Computed values

HSE06 hybrid DFT gives an O vacancy with added S near the interface of amorphous SiO2 on amorphous InGaZnO4 (6.4 Å into the amorphous InGaZnO4 from interface 1) (remark: one site in one model; a metastable level; the glass itself may hold the carrier; includes a wider rearrangement of the stack; an unsure charge correction; this method missed its lab check) a transition level above valence band of amorphous InGaZnO4 (+5/+4) of 0.45 eV.